DFT results

Compound; Case; Method; Remark; Shortest bond length W-W [Å]; Longest bond length W-W [Å]; Bond length W-Cl (to the adsorbate) [Å]
clean W(110) surface; "surface W atom (bonded to 10 W, and to Cl of the adsorbate; level with the adsorbate-free surface's top heavy atom; one of 8 alike) beside reacted Si(nPr)Cl3 (split into C3H7Si (on W) and 3 × Cl (on W)), 0.88 nm⁻² coverage"; r²SCAN+rVV10; other products may be lower; 2.68; 3.17; 2.53